formula  space group  method  crystal density [g cm⁻³]  cohesive energy (E_coh) [eV atom⁻¹]
Cs₃(PF₆)₂I  R3̄c, No. 167  r2SCAN+rVV10  3.64  4.12